Calculated properties

Within PET-OMAD-S (machine-learned potential), Zr3TiS8 (space group R-3m) is found to have an E_mix (ref. TiS2 and ZrS2, both Fd-3m) of 10.65 meV atom⁻¹. ordered Zr0.5Ti0.5S2 (space group Imma, orthorhombic) was studied in WC (remark: doubtful: it includes the strain energy of another functional's geometry), where its E_mix (ref. TiS2 and ZrS2, both Fd-3m) equals 10.65 meV atom⁻¹.